Ti4AlC2As (P-6m2), neutral Al-on-As antisite, 32-atom cell, from the pure elements
functional: PBEsol
formation energy: 1.0 eV

As4S3Se3, neutral antisite As on the S sublattice (site 2 of 3) in a sheet, 30-site supercell, all Δμ = 0 relative to the elemental phases
functional: PBE+D3(BJ)
formation energy: 1.4 eV

trigonal GeSi3C4 (P3m1), neutral Ge vacancy, 32-site supercell, all Δμ = 0 relative to the elemental phases
functional: PBE+D3
remark: doubtful: it includes the strain energy of another functional's geometry
formation energy: 5.8 eV

sylvanite (AuAgTe4), neutral antisite Ag on the Au sublattice, 24-site supercell, all Δμ = 0 relative to the elemental phases
functional: PBEsol
formation energy: 0.3 eV